DFT results

Compound	System	Method	Remark	log10(reaction probability per collision from the gas) at 300 °C, site blocking by the layer ignored
reaction CH3CH(CH3)OH* → CH3CH(CH3)O* + H* on Ru(0001) precovered with 0.6 p-cymene per nm²	1.59 nm² cell, cymene: p-cymene	harmonic transition-state theory on rev-vdW-DF2	this method missed its lab check on clean surfaces' barriers; any barrier to entering the layer is left out; may be too fast, as any rise to the separated fragments isn't counted	-0.6
formation of CH3* and OH* from CH3OH* on molybdenum (321) precovered with CH2CHCH2 at an areal density of 2.7 × 10¹⁴ cm⁻²	cell cross-section 1.11 nm^2	harmonic transition-state theory on optB88-vdW//rev-vdW-DF2	the same calculation in rev-vdW-DF2 missed its lab check on clean surfaces' barriers; a structure isn't fully relaxed; any barrier to entering the layer is left out	-1.8
decomposition of surface-bound HCOOH to surface-bound HCOO and H on Ir(111) with 2.9 coadsorbed PF3 per nm²	cell cross-section 1.03 nm^2	harmonic transition-state theory on rev-vdW-DF2	this method missed its lab check on clean surfaces' barriers; any barrier to entering the layer is left out	-0.3
reaction TaI5* → TaI4* + I* on Al-terminated Al3Ta(110) precovered with 7.2 CH3 per nm²	cell cross-section 1.4 nm^2	harmonic transition-state theory on rev-vdW-DF2	this method missed its lab check on clean surfaces' barriers; the layer has a lower arrangement that the search missed; the layer rearranges into a higher form than its reference, and a lower one may exist; any barrier to entering the layer is left out; only an estimate, as no saddle converged; may be too fast, as any rise to the separated fragments isn't counted	-2.3
the reaction Rh(MeCp)(chd)* → Rh(chd)* + (MeCp)* on Rh(211) precovered with 11.2 H per nm²	1.78 nm² cell, chd: 1,3-cyclohexadiene	harmonic transition-state theory on RPBE//rev-vdW-DF2	may be too fast, as any rise to the separated fragments isn't counted	-14.4
reaction SiHCl3* → SiCl3* + H* on Si-terminated tetragonal MoSi2(112) precovered with 1.8 C6H6 per nm²	cell cross-section 1.65 nm^2	harmonic transition-state theory on r²SCAN+rVV10//rev-vdW-DF2	the same calculation in rev-vdW-DF2 missed its lab check on clean surfaces' barriers; any barrier to entering the layer is left out; only an estimate, as no saddle converged; may be too fast, as any rise to the separated fragments isn't counted	-3.5
the reaction Ru(C6H6)(chd)* → Ru(cyclo[CH2CHCHCHCHCH])(C6H6)* + H* on Al-terminated RuAl(100) precovered with 16.1 H per nm²	1.61 nm² cell, chd: 1,3-cyclohexadiene	harmonic transition-state theory on RPBE//rev-vdW-DF2	any barrier to entering the layer is left out; DFT didn't follow the whole path; may be too fast, as any rise to the separated fragments isn't counted	-22.7